- CdZnTe2 (cadmium zinc telluride) (No. 156): PBE+D3(BJ) hole mass (harmonic mean over directions) 0.224 m_e
- MgZn4S4Se (R3m), +0.75% biaxial strain in the (10-10) plane: DFT (PBEsol) hole mass (harmonic mean over directions) 0.400 m_e, energy relative to the unstrained cell 0.731 meV/atom, mean in-plane stress, positive in tension 0.888 GPa
- K3Cl2Br (No. 164), under biaxial strain of -1% in the (0001) plane: LDA (VWN) hole mass (harmonic mean over directions) 1.340 m_e
- SnGeCO (No. 160): DFT (PBE) (remark: doubtful: the gap is so narrow that the bands may be inverted) hole mass (harmonic mean over directions) 0.581 m_e
- Al3GaP3As (No. 160), +1.2% uniaxial strain parallel to [0001]: r2SCAN+D3(BJ) hole mass (harmonic mean over directions) 0.324 m_e
- pyrochlore-type lanthanum zirconium oxide: DFT (PBE) (remark: doubtful) hole mass (harmonic mean over directions) 1.381 m_e
- Na3BN2 (No. 14): AM05 hole mass (harmonic mean over directions) 3.251 m_e
- La4Y2O9 (lanthanum yttrium oxide) (No. 12): r2SCAN meta-GGA hole mass (harmonic mean over directions) 1.990 m_e
- Pb8S3Se5 (No. 6), under biaxial strain of -0.8% in the (001) plane: rev-vdW-DF2 (remark: doubtful: the gap is so narrow that the bands may be inverted) hole mass (harmonic mean over directions) 0.119 m_e
- SrFBr (No. 129), in the SrFCl lattice: LDA (VWN) hole mass (harmonic mean over directions) 0.943 m_e
- BaCaTi2O6 (barium calcium titanium oxide) (No. 123), +2% uniaxial strain parallel to [001]: PW91 (remark: doubtful) hole mass (harmonic mean over directions) 1.176 m_e
- orthorhombic perovskite barium metatitanate: SCAN (remark: doubtful) hole mass (harmonic mean over directions) 1.250 m_e
- Cs3GaP2 (cesium gallium phosphide) (No. 15): DFT (PBE) (remark: doubtful) hole mass (harmonic mean over directions) 2.152 m_e
- Sr2ZrHfO6 (strontium zirconium hafnium oxide) (No. 123), in the Sr2ZrTiO6 lattice: DFT-LDA (remark: doubtful) hole mass (harmonic mean over directions) 1.176 m_e
- ZrGeSi2O8 (No. 12): AM05 hole mass (harmonic mean over directions) 1.499 m_e
- AlInPAs (No. 160), under biaxial strain of -1.5% in the (0001) plane: AM05 hole mass (harmonic mean over directions) 0.161 m_e